{"compound": "the aqueous equilibrium [Zn(HO2)2(H2O)3] + HO2⁻ ⇌ [Zn(HO2)3(H2O)2]⁻ + H2O", "system": "ligand, in any protonation state: peroxide", "method": "ωB97M-V/SMD//B3LYP-D4 with no outer waters", "remark": "this method missed its lab check; the method's mean absolute error on like measurements is 8.1 log units", "common logarithm of the equilibrium binding constant at 25 °C": 7.6, "standard reaction Gibbs energy at 25 °C [kJ/mol]": -43.3}
{"compound": "gas-phase dissociative ionization e⁻ + YCl2(OMe) → YCl(OMe) + Cl⁺ + 2 e⁻", "method": "r2SCAN-D4//ωB97X-D3(BJ)", "remark": "not checked against measurements", "thermodynamic threshold (T = 0 K) [eV]": 18.32}